A two-dimensional (2D) nanosheet of Ti2Cl3Br3 was studied in GGA-PBEsol (remark: doubtful), where its work function Φ equals 5.06 eV.
Within GGA-PBE, SiGe [Pnma] (under uniaxial strain of +3% in the [010] direction, other dimensions fixed) is found to have an average nearest-neighbor distance of 2.429 Å, a shortest Si–X distance (X in the first shell) of 2.419 Å and a first-shell Si bond distance (max.) of 2.454 Å.
Within GFN1-xTB (tight binding), copper dibromide [C2/m] (remark: doubtful: it relaxed to a cell whose proportions differ from the given one's by over 8%) is found to have a DOS within ~0.2 eV of EF of 1.079 states/eV per atom and an average Fermi velocity of 1.834 10⁵ m/s.
Pt2Ni2GeSi3 [Pm] ((001) biaxial strain, ε = +1.6%) was studied in GGA-PBEsol, where its DOS within ~0.2 eV of EF equals 0.295 states/eV per atom, its elastic strain energy equals 5.564 meV atom⁻¹ and its avg. in-plane stress (+ = tension) equals 4.193 GPa.
Within GGA-PBEsol, RuNiGe2 [P4/mmm] is found to have a DOS within ~0.2 eV of EF of 0.500 states/eV per atom, an average Fermi velocity of 4.288 10⁵ m/s, a direction-averaged Drude plasma frequency of 5.309 eV, a bare in-plane plasma frequency ωp,ab of 5.656 eV, a c-axis Drude plasma frequency of 4.536 eV and a directionally averaged resistivity–mean free path product of 10.87 10⁻¹⁶ Ω m².
InGa3N4 [Cm] ((100) biaxial strain, ε = -1.5%) was studied in GGA-PBE, where its mean atomic volume equals 12.7 Å^3/atom.
Ga2NP [P3m1] was studied in WC, where its DOS within ~0.2 eV of EF equals 0.084 states/eV per atom.
Ni4SiGe3 [P2_1/m] ((010) biaxial strain, ε = +0.8%) was studied in LDA, where its unit-cell parameter a equals 5.288 Å, its unit cell dimension b equals 3.334 Å, its unit cell dimension c equals 11.39 Å, its mass density equals 7.953 g/cc, its average nearest-neighbor distance equals 2.293 Å and its shortest Ni–X distance (X in the first shell) equals 2.259 Å.
Measurements on unstrained Se (P3121) find a band gap of 1.8 eV (0 K). elemental selenium [P3_121] ((0001) biaxial strain, ε = -0.75%) was studied in PBE+D3(BJ), where its calculated energy gap equals 0.40 eV.
Within GGA-PBEsol, Ca3TiO5 [I4/mcm] is found to have a reciprocal of the direction-averaged inverse hole effective mass of 1.273 m0.
LiBSe2 [P3m1] ((0001) biaxial strain, ε = -1.5%) was studied in LDA, where its mean atomic volume equals 16.8 Å^3/atom.
NaHgP [P63mc] (on the lattice of NaSnP) was studied in GGA-PBEsol, where its DOS within ~0.2 eV of EF equals 0.594 states/eV per atom, its elastic stiffness c11 equals -6.35 GPa, its elastic stiffness c12 equals -8.61 GPa, its elastic stiffness c13 equals 12.06 GPa, its elastic stiffness c33 equals 9.50 GPa and its elastic stiffness c44 equals -1.07 GPa.
A sheet of PtO2 was studied in GGA-PBEsol, where its calculated minimum direct band gap equals 2.213 eV.
Within r²SCAN, YV2SbO6 [R3] is found to have a total magnetic moment per atom of 0.00 μB/atom.
Within GGA-PBEsol, ScMg2Se3F [P-6m2] ((0001) biaxial strain, ε = -3%) is found to have a mean atomic volume of 17.3 Å^3/atom.
Within GGA-PBE, AgIn4AuSn4 [C2] ((010) biaxial strain, ε = +2.4%) (remark: doubtful) is found to have a DOS within ~0.2 eV of EF of 0.536 states/eV per atom.
Experimentally, unstrained SnSe (orthorhombic, Pnma) has a smallest direct gap of 1.2 eV (300 K). α-stannous selenide ((100) biaxial strain, ε = -1.2%) was studied in GLLB-SC, where its calculated minimum direct band gap equals 1.059 eV.
TlGaSeTe [Ima2] was studied in GGA-PBE, where its E − E(Fmmm ordering) equals 1.875 meV atom⁻¹.
Within GGA-PBE, Cs2AuGaCl6 [Pmn2_1] (at p = 4 GPa) is found to have a unit-cell parameter a of 3.799 Å, a unit cell dimension b of 9.297 Å, a unit cell dimension c of 14.79 Å, a mass density of 4.738 g/cc, an average nearest-neighbor distance of 2.554 Å and an average distance from the Ga site to its 6 nearest neighbors of 2.428 Å.
Within GGA-PBEsol, a two-dimensional (2D) nanosheet of Sb2SeTe2 (biaxially strained in plane by +0.5%) is found to have an ionization energy of 5.00 eV.
Within GGA-PBEsol, GeSi3C [Cm] is found to have a shortest Si–X distance (X in the first shell) of 1.891 Å and a first-shell Si bond distance (max.) of 2.375 Å.
Within GGA-PBEsol, ScSn3Si4 [Pm-3m] (-1.5% biaxial strain in the (001) plane) is found to have a mean atomic volume of 21.3 Å^3/atom.
Experiment gives Ge3N4 (γ, spinel, Fd-3m) a Vickers hardness of 28 GPa. Within PET-OMAD-S (machine-learned potential), beta-trigermanium tetranitride is found to have an elastic stiffness c44 of 63.93 GPa, a νH of 0.313, a hardness (Vickers, empirical estimate) of 11.88 GPa, a polycrystalline longitudinal sound velocity of 7.414 km s⁻¹, a transverse sound velocity vt of the polycrystalline aggregate of 3.869 km s⁻¹ and a Debye temperature ΘD from the average sound velocity of 557.3 K.
Within PBE+U, SrInCrF6 [P-31c] is found to have a unit-cell parameter a of 6.077 Å and a unit cell dimension c of 9.705 Å.
Within PBE+U, zinc-blende MgSe [F-43m] is found to have a G_VRH of 16.33 GPa, a VRH-averaged elastic modulus E of 43.74 GPa, an elastic stiffness c11 of 72.23 GPa, an elastic stiffness c12 of 24.74 GPa, an elastic stiffness c13 of 39.19 GPa and an elastic stiffness c33 of 57.84 GPa.
Within r2SCAN+rVV10, Sn6C5Ge [P3m1] is found to have a mass density of 6.625 g/cc, an average nearest-neighbor distance of 2.217 Å, a unit-cell parameter a of 3.649 Å, a unit cell dimension c of 18.37 Å and an avg. 1NN shell distance (Sn site) of 2.211 Å.
Within HSE06, ZrSiC2 [P3m1] is found to have a calculated energy gap of 1.32 eV.
Co3Cu4Pt [P3m1] was studied in GGA-PBE, where its DOS within ~0.2 eV of EF equals 0.600 states/eV per atom, its spin polarisation of the electronic states near the Fermi level equals -45.16 % and its largest single-site spin moment (m_max) equals 1.685 μ_B.
Within MACE-MPA-0 (machine-learned potential), InAuO [P4_222] is found to have a mean atomic volume of 21.3 Å^3/atom.
Within PET-MAD-S 1.6 (machine-learned potential), NbSiC2 [P3m1] is found to have an elastic stiffness c44 of 57.92 GPa, a νH of 0.327, a polycrystalline longitudinal sound velocity of 7.927 km s⁻¹, a transverse sound velocity vt of the polycrystalline aggregate of 4.023 km s⁻¹ and a Debye temperature ΘD from the average sound velocity of 580.0 K.
In4AlPAs4 [Cm] ((010) biaxial strain, ε = -2%) was studied in r²SCAN, where its first-shell As bond distance (max.) equals 2.617 Å and its strain along the (010) plane normal equals 1.427 %.
Tl5Cl4I [P4/mmm] was studied in LDA, where its reciprocal of the direction-averaged inverse hole effective mass equals 0.765 m0.